Calculated properties

Formula  Symmetry  System  Theory  Result
(1 1 0) cubic CoInRhSc surface  F-43m, No. 216  4.4 Å thick  r2SCAN meta-GGA  mean density of states in a window of roughly ±0.2 eV centred on E_F 0.845 states/eV per atom
HfO8TiV2  -  (100) film, roughly 10 angstroms thick, using the ordered phase's crystallographic axes, outermost oxygen atoms replaced by selenium  DFT (PBEsol)  mean density of states in a window of roughly ±0.2 eV centred on E_F 0.413 states/eV per atom; spin polarisation of the electronic states near the Fermi level 87.36 %; maximum atom-resolved spin moment 1.169 μB